formula & symmetry & system & functional & remark & highest optical phonon frequency at Γ [cm-1] \\
\hline
Ce$_3$Ga & Pm$\bar{3}$m, cubic & at p = 1.5 GPa & LDA & without LO-TO splitting & 152 \\